Calculated properties

We ran PBE on AuAgCd2 (space group Fm-3m) and found that its cell parameter a is 6.775 Å, its density is 11.31 g/cc and its mean nearest-neighbour distance is 2.934 Å. Experimentally, it has a = 6.646 Å (Heusler, 24.82 Ag, 25.11 Au, 50.07 at.% Cd).